DFT results

Sr₃Ce₂UP₆ [C2/m]
functional: r²SCAN+rVV10
mean Bader charge on strontium atoms: 1.43 e
mean Bader charge on cerium atoms: 1.73 e
mean Bader charge on uranium atoms: 1.86 e
mean Bader charge on phosphorus atoms: -1.60 e

Cu₂HgO₄ [I4₁/amd]
functional: r2SCAN
⟨V_Bader⟩(Cu): 9.3 Å^3
⟨V_Bader⟩(Hg): 19.9 Å^3
⟨V_Bader⟩(O): 12.2 Å^3

CeTcAsN [P4/nmm]
functional: r2SCAN
⟨V_Bader⟩(Ce): 17.7 Å^3
⟨V_Bader⟩(Tc): 17.6 Å^3
⟨V_Bader⟩(As): 21.9 Å^3
⟨V_Bader⟩(N): 12.7 Å^3

YSc₂SnB [P4/mmm]
functional: r2SCAN
Drude plasma frequency: 1.35 eV
rms band velocity at the Fermi level: 2.70 ×10⁵ m/s
bulk resistivity × electron mean free path: 80.6 ×10⁻¹⁶ Ω m²
minimum plasma energy ħω_p: 1.28 eV
maximum plasma frequency: 1.47 eV
best-axis ρλ: 69.3 ×10⁻¹⁶ Ω m²